| Crystal | Space group | System | Functional | Remark | Result | experiment |
|---|---|---|---|---|---|---|
| YGa₂B₃N₆ | P3m1 | - | DFT-LDA | doubtful | density of states N(E) averaged over approximately E_F ± 0.4 eV 0.276 states/eV per atom | - |
| VTi₃O₈ | P-4m2 | -3% [001] uniaxial strain | DFT-LDA | doubtful: the average over energy may be far from the value at the Fermi level itself, and can even change the other way | density of states N(E) averaged over approximately E_F ± 0.4 eV 0.247 states/eV per atom; spin polarization around the Fermi energy 79.46 % | - |
| Al₇NiPt₂Ru₄ | P4mm | -0.8% [110] uniaxial strain | DFT (PBEsol) | - | density of states N(E) averaged over approximately E_F ± 0.4 eV 0.447 states/eV per atom; energy relative to the unstrained structure 0.802 meV atom⁻¹; uniaxial tensile stress (negative in compression) -2.409 GPa | - |
| CuSnO₂ | Pm | - | RPBE | - | density of states N(E) averaged over approximately E_F ± 0.4 eV 0.381 states/eV per atom | - |
| Au2CuSn3 | C2/m | +1.5% biaxial strain in the (001) plane | DFT (PBEsol) | - | density of states N(E) averaged over approximately E_F ± 0.4 eV 0.389 states/eV per atom | - |
| magnetite (Fe₃O₄) | - | - | DFT (PBE) | - | density of states N(E) averaged over approximately E_F ± 0.4 eV 0.488 states/eV per atom; largest atomic spin magnetic moment 3.512 μ_B | ordered moment 3.7 μB (powder, for Fe, 298 K, B (octahedral) site, room temperature uncertain) |
| VLiF₄ | I4₁md | +1.2% biaxial strain parallel to (100) | DFT (PBE) | doubtful | density of states N(E) averaged over approximately E_F ± 0.4 eV 0.502 states/eV per atom; spin polarization around the Fermi energy 100 % | - |
| Nb₅N₆ | P6₃/mcm | - | LAK | doubtful | density of states N(E) averaged over approximately E_F ± 0.4 eV 0.279 states/eV per atom | - |
| Re₂KS₆ | Fd-3m | at p = 8 GPa | LAK | - | density of states N(E) averaged over approximately E_F ± 0.4 eV 0.740 states/eV per atom | - |
| Ni₇PtSi₄ | Pmm2 | - | DFT (PBE) | - | density of states N(E) averaged over approximately E_F ± 0.4 eV 0.531 states/eV per atom | - |
| ordered In₁.₅Ga₁.₅N₂As | P3m1 | -0.5% biaxial strain parallel to (10-10) | DFT (PBE) | - | density of states N(E) averaged over approximately E_F ± 0.4 eV 0.077 states/eV per atom; energy relative to the unstrained structure 0.547 meV atom⁻¹; mean biaxial stress (tension positive) -0.887 GPa | - |
| MoZr2TiSi8 | Amm2 | +1.2% shear strain between [100] and [001] | r2SCAN meta-GGA | - | density of states N(E) averaged over approximately E_F ± 0.4 eV 0.415 states/eV per atom; energy relative to the unstrained structure 0.673 meV atom⁻¹; shear stress 1.172 GPa | - |
| W₃Nb₃C₅ | Cm | +0.8% biaxial strain parallel to (001) | r2SCAN meta-GGA | - | density of states N(E) averaged over approximately E_F ± 0.4 eV 0.386 states/eV per atom; energy relative to the unstrained structure 2.033 meV atom⁻¹; mean biaxial stress (tension positive) 3.550 GPa | - |
| FePt₃ | P4/mmm | +1.6% [100] uniaxial strain | DFT-LDA | - | density of states N(E) averaged over approximately E_F ± 0.4 eV 1.029 states/eV per atom; largest atomic spin magnetic moment 3.061 μ_B; energy relative to the unstrained structure 2.582 meV atom⁻¹; uniaxial tensile stress (negative in compression) 3.805 GPa | unstrained FePt3 (Pm-3m): ordered moment 3.3 μB (for Fe) |
| Ni₆Pd₃PtCo₂ | Pmm2 | - | vdW-DF2 | - | density of states N(E) averaged over approximately E_F ± 0.4 eV 1.397 states/eV per atom; spin polarization around the Fermi energy -69.42 %; largest atomic spin magnetic moment 1.883 μ_B | - |
| VSnTe4 | P-3m1 | - | PBE+D3(BJ) | - | density of states N(E) averaged over approximately E_F ± 0.4 eV 0.750 states/eV per atom; spin polarization around the Fermi energy 43.47 %; largest atomic spin magnetic moment 1.514 μ_B | - |